Relaxed structures from a DFT study of a free-standing (001) film of 8 cation layers cut from non-polar orthorhombic (Pbcn) ZrO2; indexed on a 5.0 × 5.6 × 5.2 Å cell, bare

They can include metastable forms, forms that only their symmetry keeps from distorting, and reference structures, such as a clean host or a free molecule. Many lattices were held, and may come from another functional. Learned potentials proposed many of the starting structures, and made any amorphous part.

A film (32 O and 16 Zr atoms), relaxed in r2SCAN+rVV10:
48
Lattice="5.0287 0 0 0 5.615 0 0 0 33.5" pbc="T T F"
O 3.963 1.189 6.981
O 3.565 3.996 6.981
Zr 4.65 2.761 8.028
Zr 2.88 5.568 8.028
O 1.272 1.22 8.801
O 1.23 4.027 8.801
O 3.749 1.532 9.499
O 3.781 4.339 9.499
Zr 0.249 0.008 10.281
Zr 2.252 2.815 10.281
O 0.995 1.687 11.384
O 1.507 4.495 11.383
O 4.048 0.146 11.97
O 3.481 2.954 11.971
Zr 4.795 1.864 13.064
Zr 2.734 4.672 13.064
O 1.268 0.321 13.96
O 1.23 3.128 13.959
O 3.754 0.645 14.473
O 3.774 3.453 14.473
Zr 2.288 1.906 15.367
Zr 0.21 4.713 15.367
O 1.003 0.792 16.479
O 1.496 3.6 16.478
O 3.517 2.093 17.028
O 4.01 4.901 17.028
Zr 4.803 0.979 18.139
Zr 2.725 3.786 18.139
O 1.24 2.241 19.03
O 1.26 5.048 19.03
O 3.784 2.561 19.545
O 3.746 5.368 19.546
Zr 2.281 1.019 20.438
Zr 0.221 3.826 20.437
O 1.535 2.736 21.531
O 0.97 5.543 21.531
O 3.511 1.194 22.117
O 4.023 4.001 22.117
Zr 4.769 0.067 23.219
Zr 2.767 2.873 23.219
O 1.237 1.349 24.001
O 1.27 4.157 24.001
O 3.789 1.661 24.698
O 3.748 4.468 24.699
Zr 2.139 0.118 25.471
Zr 0.369 2.926 25.471
O 1.452 1.69 26.519
O 1.058 4.497 26.519
